Computed values

compound  case  functional  remark  result
Cl absorbed interstitially beneath the Al-terminated (110) surface of γ-phase TiAl  indices of the four-atom cell, 1.5 Cl atoms/nm², most stable site up to 2.15 Å deep  rev-vdW-DF2  this method missed its lab check on pure metals; metastable, as a structure with a displaced host atom lies lower  E_abs of Cl (gas ref. HCl − 0.5 H2, exothermic negative) 2.35 eV; relative energy vs. surface Cl 3.72 eV
atomic hydrogen incorporated interstitially just below the (100)-oriented Mo surface  1.3 hydrogen atoms per nm², in the most stable of the sites lying 2.15 to 4.3 Å under the surface  r2SCAN+rVV10 on rescaled rev-vdW-DF2 geometries  -  E_abs(H) vs. ½ H2(g) (exothermic if < 0) 0.42 eV